CeN [#225] (-1% isotropic strain within the (111) plane) was studied in MACE-MPA-0 (machine-learned potential), where its energy relative to the unstrained cell equals 2.745 meV/atom and its mean in-plane stress, positive in tension equals -2.752 GPa. Within PBEsol, AgAuGa2Se4 [I-4] (+0.75% uniaxial strain along [100]) is found to have an energy relative to the unstrained cell of 0.141 meV/atom and a uniaxial stress, positive in tension of 0.265 GPa. PtSiTa [#189] was studied in SevenNet-l3i5 (machine-learned potential), where its formation energy equals -0.65 eV per atom. Within HSE06, CaO$_4$Ru [#88] (remark: not the ground state) is found to have a largest spin moment on one atom of 1.152 μB. Within TASK, Al$_4$Ga$_2$P$_3$Sb$_3$ [#115] (-3.6% isotropic strain within the (001) plane) (remark: doubtful) is found to have a hole mass (harmonic mean over directions) of 0.244 m_e. Within PBEsol, GePb$_4$Se$_2$Te$_3$ [#107] is found to have a volume of 30.1 Å³ per atom. FeRh$_7$ [#139] was studied in PBEsol, where its formation energy equals -0.01 eV per atom. Within r2SCAN, CoNi7 [Fm-3m] is found to have a magnetic moment of 0.87 μB per atom. Mo$_2$S$_4$Ta [#12] (with the lattice vectors of VMo$_2$S$_4$) was studied in MS-PBEl, where its density of states within about 0.2 eV of the Fermi level equals 0.464 states/eV per atom. Within vdW-DF2, Ni$_9$TiYZr [#160] (-1% isotropic strain within the (0001) plane) is found to have a density of states within about 0.4 eV of the Fermi level of 1.071 states/eV per atom. Within PBEsol, InVW [#156] is found to have a calculated band gap of 0.00 eV. Co$_8$Mn$_4$Pb$_3$Sn [#221] (ε_[001] = +0.8%, uniaxial) was studied in PBEsol, where its magnetic moment equals 1.27 μB per atom.